DFT results

formula  symmetry  functional  remark  ΔE_mix vs. C2/m K2PdO3 and C2/m K2PdS3 [meV per atom]
monoclinic K4OPd2S5  Cm  BLYP  doubtful: it includes the strain energy of another functional's geometry  36.10